First-principles data

I$_3$InNa$_2$ in No. 71 | DFT-LDA | volume 33.9 Å3/atom